We ran HSE06 on r²SCAN geometries on a Zn atom (neighbours O at 1.96, 2.03 and 2.06 Å; nearest metal Zn at 2.55 Å; 4.14 Å from the defect) at an O vacancy holding one H (charge 0; as H on metal; the missing O was bonded to 1 Ga and 2 Zn; nearest metals Ga at 1.6 Å, Zn at 2.1 Å, Zn at 2.9 Å, Zn at 3.1 Å and Zn at 3.5 Å) in non-crystalline Ga-Zn oxide of metal composition Ga:Zn = 1:5 (remark: a learned potential made the glass; this form is never the stable one in HSE06) and found that its s-projected atomic spin population (PAW sphere) is 0.063 electrons, its on-site p spin magnetisation within the PAW radius is 0.056 electrons and its net spin of d character in the atom's projector augmented-wave sphere is 0.012 electrons.